Simulation summary

PBEsol run on Ga₆PNAs₃Sb (space group Cm), under biaxial strain of +0.5% in the (010) plane finished: density of states within about 0.4 eV of the Fermi level = 0.089 states/eV per atom
vdW-DF-cx run on ordered SnS₀.₈₇₅Se₀.₁₂₅ (space group P2/m) finished: volume = 24.9 Å³/atom
vdW-DF-cx run on Ge₂SiC (space group Pmm2), at 3 GPa finished: density of states within about 0.2 eV of the Fermi level = 0.142 states/eV per atom
EAM (force field) run on Al₃CuNiCo (space group Amm2), shear strain of +3% between the [100] and [001] directions finished: energy relative to the unstrained cell = 2.373 meV/atom, shear stress = 1.900 GPa